Simulation summary

Calculations on Ga4NP2Sb (R3m) (on the lattice of Ga4NP2As) with r²SCAN yield an average nearest-neighbor distance of 2.204 Å and an average distance from the Sb site to its 4 nearest neighbors of 2.511 Å.
With HSEsol, we obtain for Ge<sub>2</sub>Si (P3m1) ((0001) biaxial strain, ε = -2.25%) a calculated min. direct gap of 1.710 eV.
With r2SCAN50, we obtain for LuMgNO (P4/mmm) a calculated E<sub>gap</sub> of 5.03 eV.
With r²SCAN, we obtain for Mg<sub>3</sub>Hg<sub>4</sub>S<sub>5</sub>Se<sub>2</sub> (R3m) an enthalpy of formation of -0.79 eV per atom.